Simulation summary

## Sr₃Ag₂Al₉ (space group Immm)
DFT-r2SCAN results
unscreened plasma energy of free electrons: 3.17 eV
least unscreened plasma energy over polarisations: 2.65 eV
lowest plasmon: 12.89 eV
plasmonic quality −ε1/ε2 at 633 nm: 0.14
sunlight absorbed by an opaque piece: 38 %
daylight through a 10 nm film: 18 %